Crystal  Space group  System  Functional  Result
Ir-Cu-Al compound IrCuAl2  P-6m2  at the lattice parameters of NiCuAl2  vdW-DF2  D(E) averaged from about 0.2 eV below to about 0.2 eV above EF 0.476 states/eV per atom
Zr3CoNi2Si3 (zirconium cobalt nickel silicide)  P-62m  -  r2SCAN meta-GGA  D(E) averaged from about 0.2 eV below to about 0.2 eV above EF 0.528 states/eV per atom
ReNiB2 (rhenium nickel boride)  Amm2  -  DFT (PBEsol)  D(E) averaged from about 0.2 eV below to about 0.2 eV above EF 0.315 states/eV per atom; average band velocity magnitude at EF 3.850 10⁵ m/s; modulus of rigidity (Hill average) 133.8 GPa; modulus of elasticity (Hill average) 354.0 GPa; Poisson's ratio (Hill) 0.323; isotropic aggregate VP 6.440 km/s
LaFe2Ge2 (lanthanum iron germanide)  I4/mmm  -  GAM  D(E) averaged from about 0.2 eV below to about 0.2 eV above EF 0.929 states/eV per atom